Calculations on NiIrTiSc (110) [F-43m] (film thickness 6.6 Å) with r2SCAN yield a calculated bandgap of 0.00 eV.
Calculations on Sc-site Y in C15 Al2Sc [Fd-3m] (1 in every 8 substituted) with r2SCAN yield a DOS near EF (about ±0.4 eV) of 0.499 states/eV per atom.
With r2SCAN, we obtain for Pt2LaMg2 (100) [I4/mmm] (film thickness 10.2 Å) a work function Φ of 3.50 eV.
With r2SCAN, we obtain for Sn2In3PtSr3 [P31m] a DOS near EF (about ±0.4 eV) of 0.381 states/eV per atom.
Calculations on Hg substituting for Li in LiVN2 [I-42d] (1 in 8) with r2SCAN (remark: doubtful: the moment doesn't fit the electron count, so bands are partly filled on this k-mesh) yield a net magnetic moment of the simulation cell (spin only) of 0.778 Bohr magnetons and a largest single-site spin moment (m_max) of 0.148 Bohr magnetons.
With r2SCAN, we obtain for ordered V2Ge0.5Si0.5N (11-20) [P-6m2] (film thickness 7.3 Å) a DOS near EF (about ±0.2 eV) of 0.776 states/eV per atom.
With HSE06, we obtain for Sn-site Bi (site 3 of 5) in ordered Si0.5Sn0.5 [C2] (1 in every 15 substituted) a calculated largest energy gap near the Fermi level of 0.348 eV and a calculated energy gap between occupied and unoccupied states of 0.000 eV.
Calculations on Ir-site Pt in Ga4RhIr2Ba [R-3m] (1 in every 8 substituted) with PBEsol yield an energy of substitution of -0.72 eV.